First-principles data

HSE06 gives CuYS₂ (P4̄m2, No. 115) a calculated energy band gap of 2.50 eV. GFN1-xTB (tight binding) gives W2MoS6 (P-6m2) (remark: doubtful: it relaxed to a cell whose proportions differ from the given one's by over 8%) a calculated energy band gap of 0.88 eV.